Calculated properties

1. O interstitial near the o-Hf0.5Zr0.5O2(100)/a-SiO2 interface, in a-SiO2, 0.8 Å from interface 2, nearest neighbours 1 O + 1 Si (q = +2) and 1 Hf + 2 Si (q = -2): hybrid DFT (HSE06) (remark: one site in one model; includes a wider rearrangement of the stack; its rebonding leaves an atom further out short of a bond; this method missed its lab check) transition level above valence band of orthorhombic Hf0.5Zr0.5O2 (+2/+1) 1.33 eV, transition level below conduction band of orthorhombic Hf0.5Zr0.5O2 (+2/+1) 4.24 eV, transition level above valence band of amorphous SiO2 (+2/+1) 1.80 eV, transition level below conduction band of amorphous SiO2 (+2/+1) 5.67 eV
2. diamond cubic Si (Fd-3m), Ga on Si's site next to Te on Si's site, charge 0, spin 1/2, about C3v symmetry, nucleus: Si with 4 Si at 2.35 to 2.36 Å, 5.77 Å from the atom with the most spin, mean of 3 alike: DD-PBE0 on HSE06 geometries (remark: the cell is far too small for this state; sensitive to the k-mesh; the isotropic part lacks core polarization) isotropic ²⁹Si hyperfine coupling a -22.0 MHz, axial ²⁹Si hyperfine coupling b (A∥ = a + 2b) -0.20 MHz
3. hydroxylated α-cristobalite SiO2(101) (single silanols, 4.9 OH/nm²), band of the twist of NH2 bonded to N and Ru (mixed with the bend of NH bonded to N and Ru; rock of NH2 bonded to N and Ru; one mode per cell) at the reacting site after the step O-Ru(EtCp)* + N2H4 → O-Ru(NHNH2)* + EtCpH (earlier: Ru(EtCp)(dmpd) binds at O-H and loses dmpd as Hdmpd; dmpd = 2,4-dimethylpentadienyl), supercell cross-section 1.6 nm²: rev-vdW-DF2 (remark: not checked against measurements; the product may have lower forms) infrared intensity (per cell, field normal to the surface) 1.5 km/mol
4. amorphous In2O3, O atom (bonded to 4 In at 2.09 to 2.34 Å), pristine, quenched model 7: LAK on r2SCAN geometries (remark: such values missed their lab check; a learned potential made the glass) quadrupole coupling C_Q of ¹⁷O -1.90 MHz
5. 5 Ti(CH3CH(CH3)O)4 + 3 SiCl4 → Ti5Si3 + 20 CH3C(CH3)O + 4 H2 + 12 HCl (Ti5Si3 solid, all other species gaseous): ωB97M-V with measured sublimation enthalpies and rev-vdW-DF2's formation energy of the solid (remark: this method missed its lab check) reaction enthalpy at 298 K 32.99 eV
6. wurtzite aluminium nitride, H interstitial complexed with a vacancy on the N sublattice, charge -2, Cs symmetry, local vibrational mode: the 2nd highest of 3: RPBE at r2SCAN's lattice harmonic wavenumber 1418 cm-1
7. Al2O3 (amorphous, clean surface), etch step CF4(g) → CF3 (on 1 Al and 1 O) + F (on 1 Al) (CF4 breaking its C-F bond), supercell cross-section 1.11 nm²: r2SCAN+rVV10 (remark: one patch of a glass that a learned potential made) zero-point correction to the activation barrier (from the adsorbed state) -0.03 eV, zero-point correction to the transition-state energy (relative to the separated reactants) -0.01 eV, zero-point correction to the adsorption energy before reaction 0.02 eV, zero-point correction to the reaction energy (from the separated reactants to the product) 0.02 eV
8. (2×2)-O/Ir(111), 0.25 ML in fcc hollow sites, band of the symmetric Ir-O stretch of O bonded to two Ir and Ru (one mode per cell) at the reacting site after the step RuCp2 → Ru(C5H5)* + C5H5*, supercell cross-section 1.0 nm²: DFT (PBEsol) (remark: not checked against measurements; the product may have lower forms) infrared intensity (per cell, field normal to the surface) 0.1 km/mol
9. Al(N(CH3)2)F2 adsorbed on Al-terminated D023-ZrAl3(110): r2SCAN+rVV10//rev-vdW-DF2 (remark: the same calculation in rev-vdW-DF2 missed its lab check on binding energies) harmonic free energy of adsorption at 10 Pa (200 °C) -1.50 eV, harmonic free energy of adsorption at 10 Pa (300 °C) -1.21 eV, harmonic free energy of adsorption at 10 Pa (400 °C) -0.93 eV
10. hydroxylated anatase TiO2(001), with 4.7 terminal OH per nm², N atom (in C7H18NSi, which has no bond to the surface; bonded to H, 2 C and Si; donating an H bond to O) of reacted trimethyl(pyrrolidino)silane (turned into C7H18NSi (with H from the slab, with no bond to the surface)), coverage 0.78 per nm²: r2SCAN+rVV10 (remark: the real surface's full reconstruction is left out; other products may be lower) bond length N-H 1.06 Å, shortest bond length N-C 1.51 Å, longest bond length N-C 1.52 Å, bond length N-Si 1.84 Å, hydrogen-bond length from H to its acceptor (donated to O) 1.60 Å, height above the adsorbate-free surface's top heavy atom 2.2 Å
11. surface step Si3H8* → SiH3SiH2SiH2* + H* on the Ni termination of δ-Ni2Si(100) (cell axes b < a < c) covered beforehand with 2.9 PF3 per nm², cell cross-section 1.05 nm^2: harmonic transition-state theory on rev-vdW-DF2 (remark: this method missed its lab check on clean surfaces' barriers; the layer rearranges into a higher form than its reference, and a lower one may exist) log10 of the reaction probability per collision from the gas (300 °C, if the layer doesn't block it) 0.0
12. a-In-Ga-Zn-O (In:Ga:Zn = 4:1:1) containing an Cl_i defect, mean of the values at the individual sites: HISS (remark: a learned potential made the glass; not checked against measurements; a lower hop is often missed; one hop doesn't show how mobile it is) lowest single-hop barrier (charge -1, Cl moves to another place) 1.71 eV